The O atom (of those within 4 Å) whose 1s level changes most at an O vacancy (charge 0) in InGaZnO4 in a low-density amorphous state at 5.24 g/cm³ was studied in LAK with a full core hole on r2SCAN geometries (remark: such values missed their lab check; a learned potential made the glass; some sites aren't minima in HSE06; some sites include a lasting rearrangement of the glass), where its shift in the centre of gravity of the O K-edge absorption with respect to the same atom in the absence of the defect, mean across 33 sites equals 0.05 eV, its O K-edge absorption centroid shift relative to the same atom without the defect, minimum over 33 sites equals -0.27 eV, its ΔE_centroid (O K-edge XAS, same atom with defect minus without, max over 33 sites) equals 0.52 eV, its site-to-site variation in the centroid shift of the oxygen K-edge absorption spectrum (1σ, 33 sites) equals 0.20 eV, its change in centroid energy of an atom's O K-edge absorption on introducing the defect, averaged over the 4 sites with a first coordination shell of 1 Ga and 2 Zn equals 0.08 eV and its change in centroid energy of an atom's O K-edge absorption on introducing the defect, averaged over the 3 sites with a first coordination shell of 1 Ga and 3 Zn equals 0.03 eV.